DFT results

WC predicts that the (001) surface plane of HfNbO₄ (hafnium niobium oxide) (No. 88) (t_film = 10.4 Å) has a density of states within about 0.2 eV of the Fermi level of 0.558 states/eV per atom.
PET-MAD-S 1.6 (machine-learned potential) gives indium-site mercury (Hg_{In}) in InGaS₂ (indium gallium sulfide) (No. 160) (1 of 7 replaced) (remark: doubtful: it includes the strain energy of another functional's geometry) a substitution energy of 1.31 eV.
WC predicts that a 2D form of 1T-hafnium(IV) selenide (No. 164) (4-layer stack) has a calculated band gap of 0.35 eV. Experiment gives HfSe2 (P-3m1) a band gap of 1.13 eV (n-type).
PBEsol gives the (11-20) surface of ferroelectric LiTaO3 (R3c) (5.1 Å film) an electron affinity of 2.37 eV.
r2SCAN+D3(BJ)-ATM gives hafnium titanate (No. 109) a calculated band gap of 2.79 eV. Measurements on HfTiO4 (orthorhombic, Pbcn) find an optical gap of 3.42 eV (film, annealed, indirect allowed transition, XPS Hf:Ti 0.38:0.62, optical absorption).
PBE+D3(BJ) predicts that a sheet of FePSe3 (R-3) (3 layers) (remark: doubtful) has a density of states within about 0.2 eV of the Fermi level of 0.471 states/eV per atom.
r²SCAN gives the (001) surface of CaI2 (Pnnm) (11.4 Å film) an ionization potential of 6.25 eV.
r2SCANh predicts that tin-site niobium (Nb_{Sn}) in SnGeSiN₄ (No. 9) (1 of 4 replaced) (remark: doubtful: the moment doesn't fit the electron count, so bands are partly filled on this k-mesh) has a calculated widest gap near the Fermi level of 2.065 eV, a calculated gap between filled and empty levels of 0.000 eV, a net spin moment of the cell of 0.750 μB and a largest spin moment on one atom of 0.566 μB.
PBE predicts that a neutral palladium vacancy (V_{Pd}) in cubic Laves phase SrPd₂ (No. 227) (simulation box of 24 atoms) has a density of states within about 0.4 eV of the Fermi level of 0.426 states/eV per atom.
HSE06@PBE gives cesium strontium chloride (No. 63) a calculated band gap of 6.80 eV.
PBE predicts that barium-site strontium (Sr_{Ba}) in Ba₂LaCu₃O₆ (barium lanthanum copper oxide) (No. 123) (1 of 4 replaced) (remark: doubtful: it includes the strain energy of another functional's geometry) has a substitution energy of 0.06 eV.
WC predicts that TiSi₂O₆ (No. 15) has a calculated smallest direct gap of 3.442 eV.
PBE+SOC predicts that rock-salt hafnium(III) nitride has a density of states within about 0.4 eV of the Fermi level of 0.305 states/eV per atom.
PBE predicts that D019 Ti₃Sn has a lattice constant a of 5.912 Å, a lattice constant c of 4.757 Å, a density of 6.051 g/cm³, a mean distance to the nearest neighbour of 2.916 Å and a shortest distance between two atoms of 2.906 Å. In experiments on it, a = 5.93, c = 4.77 Å (DO19) and the density is 6 g/cm³.
AM05 gives selenium-site iodine (I_{Se}) in manganese monoselenide (No. 12) (doped at 1 in 18, biaxially strained by +2% in the (112̄0) plane) (remark: doubtful: it includes the strain energy of another functional's geometry) a substitution energy of 0.99 eV.
PBEsol predicts that a (111) film of Sc3In (about 8 Å thick, with Cd for the outermost In) has a mean distance to the nearest neighbour of 3.087 Å, a height between the outermost atoms of 5.209 Å and a distance from a replaced site to the nearest atom of the rest of the film of 3.062 Å.
r²SCAN gives Li₃TlTe₃ (lithium thallium telluride) (No. 221) a volume of 30.8 Å³/atom.
PET-MAD-S 1.6 (machine-learned potential) predicts that the (100) surface plane of Pt₂GeSi (No. 31) (t_film = 5.5 Å) has a surface energy of 1.42 J/m2.
PBEsol gives tin-site tantalum (Ta_{Sn}) in vacancy-ordered double perovskite dicesium tin hexaiodide (1 of 4 replaced) a lattice constant a of 11.52 Å, a mean distance from the doped site to its 6 nearest neighbours of 2.745 Å and a change in volume per atom of -0.477 %.
rev-vdW-DF2 gives a 2D form of Zr₂SSe₃ (No. 8) (3-layer stack) (remark: doubtful) an electron effective mass of 0.39 m_e.
r²SCAN predicts that Cs₂PbSnBr₄Cl₂ (No. 139) has an electron effective mass of 0.19 m_e.
PBE predicts that YSc₂InN₄ (yttrium scandium indium nitride) (No. 99) has a lattice constant a of 3.304 Å and a lattice constant c of 9.395 Å.
HSE06@PBE predicts that Zn5S4Se (I-4) has a calculated widest gap near the Fermi level of 2.907 eV and a calculated gap between filled and empty levels of 2.907 eV.
PBEsol predicts that Mg₆Zn₂Te₇Se (No. 44) has a hole mass (harmonic mean over directions) of 0.471 m_e.
r²SCAN predicts that the (110) surface plane of BaSrBiCl (barium strontium bismuth chloride) (No. 123) (t_film = 6.6 Å) has a surface energy of 0.24 J/m2.
r²SCAN predicts that the (112̄0) surface plane of RbPb₂AsBr₂ (No. 187) (t_film = 4.3 Å) has a mean distance to the nearest neighbour of 2.964 Å, a distance between the film's outermost nuclei of 2.257 Å and a shortest distance between two atoms of 2.829 Å.
HSE06@PBE gives the (112̄0) surface plane of lanthanum lutetium oxide (No. 156) (t_film = 5.6 Å) a calculated band gap of 4.13 eV. Experiment gives bulk LaLuO3 (perovskite, Pnma) an optical gap of 5.6 eV.
AM05 predicts that the (0001) surface plane of dhcp cobalt metal (t_film = 13.9 Å) (remark: doubtful: it includes the strain energy of another functional's geometry) has a surface energy of 2.79 J/m2. Experiment gives Co (phase not stated) a mean surface energy of 2.282 J/m² (high temperature, printed temperature unit doubtful).
r2SCAN0 gives a neutral arsenic vacancy (V_{As}) in aluminium arsenide (simulation box of 32 atoms) (remark: doubtful) a net spin moment of the cell of 0.500 μB and a largest spin moment on one atom of 0.029 μB.
r2SCAN+D3(BJ) predicts that beta-indium(II) selenide (No. 194) has an electron effective mass of 0.11 m_e. In experiments on InSe (phase not stated), the electron mass is 0.143 m_e.
r²SCAN gives a neutral nitrogen vacancy (V_{N}) (next to 1 Hf and 5 Zr) in HfZr₄N₅ (hafnium zirconium nitride) (No. 87) (simulation box of 30 atoms) a density of states within about 0.4 eV of the Fermi level of 0.333 states/eV per atom.
revPBE+D3 predicts that arsenic-site selenium (Se_{As}) in CuAu-ordered GaAlAs₂ (No. 115) (1 of 16 replaced) (remark: doubtful: it includes the strain energy of another functional's geometry) has a substitution energy of 0.38 eV.